Calculations on the gas-phase EI fragmentation pathway TaClBr3 + e⁻ → TaClBr2 + Br⁺ + 2e⁻ with CCSD(T)//ωB97X-D3(BJ) (remark: not checked against measurements; a ground state's spin is unsure) yield a minimum energy thermochemically required for the reaction at 0 K of 15.43 eV. Calculations on 3C-SiC (F-43m) with P on 3.7% of the C sites (1.8×10²¹ cm⁻³) (periodic array of neutral dopants, at the undoped r2SCAN lattice, no spin-orbit coupling) with HSE06 on r2SCAN geometries (remark: this method missed its lab check) yield a Fermi energy E_F above the valence-band maximum (VBM) of 2.744 eV, a m*_e,opt of 0.366 m0 and a bare plasma energy of 2.60 eV. Calculations on a recoiling Ge atom in SiGe in F-43m (bonded to 4 Si, 144-atom cell at 0 K, kicked about 3° off [110], 33° from pointing at a bonded neighbour, on a line that passes 0.2 Å from the Ge atom 3.9 Å ahead) with r2SCAN molecular dynamics (remark: not checked against measurements; the damage is inferred, as a replacement chain ran right across the periodic cell; from the kinematics of one head-on collision with a free atom) yield a kinematic threshold energy E_th of incident H ions for any lasting lattice damage of 481 eV, a kinematic threshold energy E_th of incident He ions for any lasting lattice damage of 131 eV, a kinematic threshold energy E_th of incident B ions for any lasting lattice damage of 57.6 eV, a kinematic threshold energy E_th of incident F ions for any lasting lattice damage of 39.5 eV, a kinematic threshold energy E_th of incident Ar ions for any lasting lattice damage of 28.4 eV and a kinematic threshold energy E_th of incident As ions for any lasting lattice damage of 26.0 eV. Calculations on P42/nmc HfO2 containing 12.5 cation% P and compensating cation vacancies on 3.12% of the cation sites (no applied stress, one SQS realization with cell contents Hf27P4O64) with HSE06 on r2SCAN+rVV10 geometries (remark: not checked against measurements; the tetragonal cell is distorted, and is tetragonal only on average) yield a theoretical E_g (counting any defect levels) of 5.85 eV. Calculations on a bilayer of WSSe (S-W-Se from the bottom) in AbA BaB stacking (sites lettered from the bottom, anions in capitals) with rev-vdW-DF2 with spin-orbit coupling (remark: not checked against measurements) yield a theoretical E_g of 0.77 eV. Calculations on a hexagonal wurtzite GaN(0001) slab between the O-terminated (101) surfaces of two RuO2 electrodes shorted together (8 cation planes thick, rutile RuO2 strained to fit the film, single domain, planes counted from the interface that the polarization points away from) with r2SCAN+rVV10 (remark: not checked against measurements; the electrode is strained by up to 5.2%; an electrode reconstructed; an interface reacted) yield a Fermi-level density of states of cation layer 1 of 0.026 per eV per cation, a Fermi-level density of states of cation layer 2 of 0.0023 per eV per cation, a Fermi-level density of states of cation layer 3 of 0.00043 per eV per cation, a Fermi-level density of states of cation layer 4 of 0.00017 per eV per cation, a Fermi-level density of states of cation layer 5 of 0.00041 per eV per cation and a Fermi-level density of states of cation layer 6 of 0.0019 per eV per cation. Calculations on atomic Cl adsorbed on Si-terminated tetragonal MoSi2(112) precovered with 8.1 Cl per nm² (1.24 nm² cell) with optB88-vdW//rev-vdW-DF2 (remark: the same calculation in rev-vdW-DF2 missed its lab check on clean surfaces; the surface itself rearranges; the layer has a lower arrangement that the search missed; may include a further rebuilding of the surface) yield a surface binding energy of the adsorbate, E_b (negative if bound) of -2.49 eV and an adsorption energy difference from the bare surface (positive if weaker) of 1.28 eV. Calculations on the reaction MoCp(CO)2(NO)(g) + 4 H2O(g) → Mo(s) + 7 CO(g) + 13/2 H2(g) + 1/2 N2(g) with rev-vdW-DF2 (remark: this method missed its lab check, putting depositions too far uphill) yield a reaction energy (electronic) of 8.33 eV, a thermodynamic driving force as ΔG of reaction at 200 °C, each gas at 1 bar of 0.90 eV, a thermodynamic driving force as ΔG of reaction at 300 °C, each gas at 1 bar of -0.32 eV and a thermodynamic driving force as ΔG of reaction at 400 °C, each gas at 1 bar of -1.55 eV. With PBEsol ΔSCF on r2SCAN+rVV10 geometries, we obtain for a surface Co atom (bonded to 9 Co, and to Cl and Mo of the adsorbate; 0.1 Å above the adsorbate-free surface's top heavy atom) beside the adsorbed product of the step MoCl4* → MoCl3* + Cl* (earlier: MoCl5 dissociates at its bond to Cl) on bare Co(0001) (coverage 1.19 per nm²) (remark: its lab check passed, but had no case like this; the product may have lower forms; about the mean of a spin-split line) a cobalt 2p3/2 core-electron binding energy shift (ΔCEBE) from the same level in the substrate of -0.19 eV. Calculations on an extra Mg atom in organosilicate glass (SiCOH) with one methyl group to each Si (charge +2, mean over cells) with DD-PBE0 on r2SCAN geometries (remark: not checked against measurements; the glass is a bond-switching model) yield an effective migration barrier over 10 Å, measured from the lowest site of 2.21 eV. Calculations on the reaction Al(CH3CH(CH2)CH3)(N(CH3)2)* → Al(N(CH3)2)* + CH3CH(CH2)CH3* on Al-terminated Al3Ti(110) with r2SCAN+rVV10//rev-vdW-DF2 (remark: this method puts whole depositions too far uphill) yield a reaction energy with each species adsorbed separately of 1.06 eV. Calculations on an O atom (of a hydroxyl; neighbours In at 2.23 Å (which has 6 O), In at 2.25 Å (6 O); H at 0.986 Å; 0.99 Å from the defect) at interstitial H (charge -1; as a hydroxyl; nearest metals Ga at 2.3 Å, In at 2.6 Å, In at 2.7 Å, Ga at 2.7 Å and In at 2.9 Å) in amorphous In-Ga-Zn oxide (In:Ga:Zn = 2:2:1) with HSE06 ΔSCF on r2SCAN geometries (remark: a learned potential made the glass; the structure isn't a minimum in HSE06; metals trap two of the electrons, and in HSE06 such forms are almost never as stable as charge +1; without the cell's charged background, about 0.2 eV higher per unit of positive charge) yield an O 1s BE shift vs. mean O BE of the defect-free film of 0.09 eV. Calculations on an O vacancy in a stack of amorphous Al2O3 sandwiched between W(110) electrodes, with an excess of 6.2 O per nm² (interface #2, 1.4 Å from the electrode's outermost atomic layer, first shell of 1 Al and 3 W, 8.8×10¹³/cm²) with LAK (remark: one site in one model; only its sign was checked against measurements) yield a ΔΦ_e, positive for increasing effective work function of -0.02 eV. With r2SCAN, we obtain for Li(Rh) in face-centered cubic rhodium metal (remark: the same calculation in PBEsol missed its lab check) a principal value of the isotropic elastic dipole tensor, P (positive = expansive) of -3.3 eV. With transition-state theory on r2SCAN+rVV10, we obtain for the reaction [CH3O3S]* + Mo(CO)6 → [CH3O3S]Mo(CO)5* + CO at a full inhibitor layer of methanesulfonic acid (bound by MeSO3H + OH* → CH3SO3* + H2O; 3.4 per nm²) on a-SiO2 with an OH site density of 4.1 sites/nm² (A = 1.45 nm², P = 10 Pa) (remark: not checked against measurements; one patch of a glass that a learned potential made; the slab has a lower form; with estimated vibrations) an Arrhenius activation energy for reaction from the adsorbed state (250 °C) of 1.51 eV, a log10 A (s⁻¹), reaction from the adsorbed state, 250 °C of 12.9, a log10 k_fwd (k_fwd in s⁻¹, adsorbed reactant) at 250 °C of -1.7, a log10 of the back-reaction rate constant in s⁻¹ at 250 °C of 7.9, an E_a,des of the gaseous product at 250 °C (Arrhenius) of 0.09 eV and a log10 of the prefactor of desorption of the gaseous product in s⁻¹ at 250 °C of 13.5. Calculations on interstitial H near the interface of amorphous Al2O3 on β-Ga2O3(-201) (d = 5.3 Å from interface 1 into a-Al2O3, bonding: 1 O (q = +1), 2 Al (q = -1)) with HSE06 (remark: one site in one model; one charge is only metastable; this method missed its lab check) yield a (+1/0) CTL referenced to the VBM of β-Ga2O3 of 6.63 eV, a transition level below conduction band of β-Ga2O3 (+1/0) of -2.43 eV, a defect level (+1/0) above E_V of a-Al2O3 of 5.95 eV, an E_CBM(a-Al2O3) − ε(+1/0) of -0.51 eV, a (+1/-1) CTL referenced to the VBM of β-Ga2O3 of 4.54 eV and a transition level below conduction band of β-Ga2O3 (+1/-1) of -0.35 eV.